{"formula": "TbNiC2", "sg": "Amm2", "case": "(100) surface", "xc": "RPBE", "non-dissociative N₂ adsorption energy with the RPBE functional [eV]": -1.25}
{"formula": "Th₂Ir₂Pb (010)", "sg": "#65", "xc": "RPBE", "non-dissociative N₂ adsorption energy with the RPBE functional [eV]": -0.14}
{"formula": "ThRuSn (101)", "sg": "#62", "xc": "RPBE", "non-dissociative N₂ adsorption energy with the RPBE functional [eV]": -0.47}
{"formula": "NdCuSi (112)", "sg": "#109", "xc": "RPBE", "non-dissociative N₂ adsorption energy with the RPBE functional [eV]": -0.15}
{"formula": "LaCuSi (112)", "sg": "#109", "xc": "RPBE", "non-dissociative N₂ adsorption energy with the RPBE functional [eV]": -0.13}
{"formula": "LuOsGe (11-21)", "sg": "#189", "xc": "RPBE", "non-dissociative N₂ adsorption energy with the RPBE functional [eV]": -0.42}
{"formula": "KCaRu₄P₄ (010)", "sg": "#65", "xc": "RPBE", "non-dissociative N₂ adsorption energy with the RPBE functional [eV]": -0.32, "RPBE energy of N₂ fragments coadsorbed on neighboring sites [eV]": 1.08}
{"formula": "TiMoRu₂As₂ (010)", "sg": "#11", "xc": "RPBE", "non-dissociative N₂ adsorption energy with the RPBE functional [eV]": -1.45}
{"formula": "LuCoSn (101)", "sg": "#62", "xc": "RPBE", "non-dissociative N₂ adsorption energy with the RPBE functional [eV]": -1.02}
{"formula": "LaOs₂B₂ (111)", "sg": "#70", "xc": "RPBE", "non-dissociative N₂ adsorption energy with the RPBE functional [eV]": -1.05}
{"formula": "ThCoSn", "sg": "Pnma", "case": "(210) surface", "xc": "RPBE", "non-dissociative N₂ adsorption energy with the RPBE functional [eV]": -0.50}
{"formula": "W₂MoReC₄ (001)", "sg": "#25", "xc": "RPBE", "non-dissociative N₂ adsorption energy with the RPBE functional [eV]": -0.50}
{"formula": "AcCuSi (112)", "sg": "#109", "xc": "RPBE", "non-dissociative N₂ adsorption energy with the RPBE functional [eV]": -0.12}
{"formula": "ThRhSbN (001)", "sg": "#129", "xc": "RPBE", "non-dissociative N₂ adsorption energy with the RPBE functional [eV]": -0.26}
{"formula": "ZrTcP", "sg": "P-62m", "case": "(11-21) surface", "xc": "RPBE", "non-dissociative N₂ adsorption energy with the RPBE functional [eV]": -0.48}
{"formula": "LaNiIn (11-21)", "sg": "#189", "xc": "RPBE", "non-dissociative N₂ adsorption energy with the RPBE functional [eV]": -0.43}
{"formula": "TmRuSi (001)", "sg": "#129", "xc": "RPBE", "non-dissociative N₂ adsorption energy with the RPBE functional [eV]": -0.34}
{"formula": "Ho2RuPt", "sg": "Immm", "case": "(010) surface", "xc": "RPBE", "non-dissociative N₂ adsorption energy with the RPBE functional [eV]": -0.99}
{"formula": "Tb₂NiIr (011)", "sg": "#26", "xc": "RPBE", "non-dissociative N₂ adsorption energy with the RPBE functional [eV]": -0.58}
{"formula": "CeNiGa (101)", "sg": "#62", "xc": "RPBE", "non-dissociative N₂ adsorption energy with the RPBE functional [eV]": -0.67}
{"formula": "Y2Ru2Al", "sg": "Immm", "case": "(110) surface", "xc": "RPBE", "non-dissociative N₂ adsorption energy with the RPBE functional [eV]": -1.08}
{"formula": "W₄MoC₅ (11-2)", "sg": "#5", "xc": "RPBE", "non-dissociative N₂ adsorption energy with the RPBE functional [eV]": -1.04}
{"formula": "DyRh₃B₂ (11-21)", "sg": "#191", "xc": "RPBE", "non-dissociative N₂ adsorption energy with the RPBE functional [eV]": -0.51}